Calculated properties

We ran PBEsol on r²SCAN+rVV10 geometries on a shorted capacitor of wurtzite AlN (0001) between Pt(111) electrodes (8 cation planes thick, fcc Pt strained to fit the film, abrupt single-domain model, with 1/3 N removed and 1/3 O added for each outermost cation at its top interface, polarized away from the top interface) (remark: not checked against measurements; an electrode reconstructed; an electrode reconstructed in the reference capacitor; includes any change in the interface's reconstruction) and found that its interface N replacement energy vs. the stoichiometric interface and N2 and O2 at 0 K (uncorrected) is -3.43 eV per N replaced.
We ran RPBE on r²SCAN+rVV10 geometries on the Mo(110)/wz-Al0.67Sc0.33N(0001)/Mo(110) heterostructure under short-circuit conditions (8 cation planes thick, ordered alloy with zigzag chains of the rarer cation, bcc Mo strained to fit the film, abrupt single-domain model, with 1 N removed and 1 O added for each outermost cation at its top interface, polarized away from the top interface) (remark: not checked against measurements; includes any change in the interface's reconstruction) and found that its interface N replacement energy vs. the stoichiometric interface and N2 and O2 at 0 K (uncorrected) is -2.34 eV per N replaced.